wurtzite Al₀.₇₅Sc₀.₂₅N with Zn on 12.5% of the cation sites and compensating vacancies on 4.17% of the N sites, zero stress, single Al₃₀Sc₁₂Zn₆N₄₆ SQS, monodomain state | r²SCAN (remark: not checked against measurements) | elastic constant C11: 272 GPa | elastic constant C12: 130 GPa | elastic constant C13: 111 GPa | elastic constant C33: 206 GPa | elastic constant C44: 91 GPa
adsorbed Cr(CO)₆ on Si(111):H with every surface Si site bearing one H, coverage 0.87 × 10¹⁴ cm⁻², molecular state | HSE06-D3//r2SCAN+rVV10 (remark: not checked against measurements) | adsorption energy (negative if bound): -0.40 eV
the gas-phase dissociation CHF2Br → CHFBr + F | PBE0-D3(BJ)//ωB97X-D3(BJ) (remark: not checked against measurements) | bond dissociation energy at 0 K: 4.90 eV
aqueous cleavage of the Hf-O bond of Hf(OH)3-OTi(OH)3 (a cluster model of doped or mixed HfO2) by acid hydrolysis with H3O⁺, 3 additional explicit water molecules, 1 M etchant, hydrolysis | ωB97M-V/C-PCM//B3LYP-D4 (remark: this method missed its lab check; the metal has fewer neighbors than in many solids, so may react far more easily than its film; the metal may hold too few waters; ωB97M-V's barriers on metals are below measured ones; forms with a further bridge, which can be much lower, were left out) | Gibbs energy barrier at 25 °C (largest rise from the reactants or any minimum reached first): 101.4 kJ/mol | log10 of the Eyring rate per bond in s⁻¹ (25 °C, 1 mol/L of etchant): -5.0